| Compound | Symmetry | System | Functional | Remark | Electron effective mass [mₑ] | lab value |
|---|---|---|---|---|---|---|
| KNaSr2Cl6 | R3 | -1.6% biaxial strain in the (10-10) plane | HSE06 | - | 0.44 | - |
| K₂TeCl₄I₂ | #139 | - | LDA | - | 0.33 | - |
| MgAgScSe3 | Cm | on the lattice of MgAgGaSe3 | LDA | doubtful | 1.79 | - |
| Ba2Sr4N3H3 | C2/m | +1.5% biaxial strain in the (010) plane | PBEsol | - | 0.56 | - |
| Sr3GeO | Pnma | +0.75% biaxial strain in the (001) plane | r2SCAN | - | 0.20 | - |
| Sr2BiSbO4BrCl | Pm | at 8 GPa | MGGAC | - | 0.73 | - |
| PbHg4Te5 | I-4m2 | - | AM05 | - | 0.11 | - |
| C₁₂H₁₀Cl₂ZnN₂O₄ | #2 | - | rVV10 | - | 2.78 | - |
| ordered LiTaSe₁.₅S₀.₅ | #156 | - | r2SCAN | - | 0.49 | - |
| C10H6Tl2F4N4 | C2/m | - | r2SCAN+D3(BJ) | - | 2.14 | - |
| α-tungsten(VI) oxide | #129 | - | vdW-DF3-opt2 | doubtful | 0.25 | WO3 (P21/c): electron mass 0.9 m_e (298 K, approximate value) |
| orthorhombic barium metasilicate | - | - | PBEsol | - | 0.42 | - |
| Ge3Si3N8 | R3 | +3% uniaxial strain along [0001], other dimensions held | PBEsol | - | 0.31 | - |
| ordered Na₀.₈K₀.₂I | #166 | constrained to the Na₄AgI₅ lattice | mBJ | - | 0.35 | - |
| Pb2Ti3O8 | C2/m | - | mBJ | - | 1.79 | - |
| CsScS₂ | #194 | - | r2SCAN | - | 0.57 | - |
| MgK₂SiSe₄ | #121 | - | r2SCAN | - | 0.30 | - |
| Li2BaGeO4 | I-42m | - | HSE06 | - | 0.46 | - |
| YAuSnS3 | Cmcm | - | r2SCAN | doubtful | 0.46 | - |
| SiC₂N₄ | #224 | - | mBJ | - | 1.41 | - |
| cubic perovskite potassium manganese chloride | - | -3% biaxial strain parallel to (111) | r2SCAN+rVV10 | doubtful | 5.25 | - |
| WTeO6 | Cmmm | +1.6% biaxial strain in the (100) plane | r2SCAN | - | 0.37 | - |
| CaWO4 | I41/a | - | r2SCAN | - | 3.37 | - |
| Gd₂CN₂O₂ | #164 | +1.5% biaxial strain parallel to (0001) | r2SCAN | doubtful: the result may have an error that comes from the set-up or the analysis | 1.02 | - |